Simulation summary

1. Sn4SiGe3 in #156, -1.5% biaxial strain in the (0001) plane: DFT (PBEsol) near-Fermi-level density of states (DOS, window half-width ≈ 0.2 eV) 0.132 states/eV per atom, energy relative to the unstrained structure 4.488 meV/atom, mean in-plane stress (negative in compression) -1.645 GPa
2. RhCo in Pm-3m: DFT (PBEsol) (remark: doubtful: it includes the strain energy of another functional's geometry) ΔE (vs. P-6m2 phase) 145.4 meV/atom
3. MgZn2O3 in P63mc: r2SCAN meta-GGA C33 195.8 GPa, C44 43.25 GPa, ν_VRH 0.356, longitudinal acoustic velocity (polycrystalline average) 6.500 km s⁻¹, polycrystalline transverse sound velocity 3.074 km s⁻¹, Debye temperature from elastic constants 452.2 K
4. Sc3GaAl2N6 in #8, +1.12% shear strain between [100] and [001]: DFT (PBE) theoretical minimum direct band gap 2.858 eV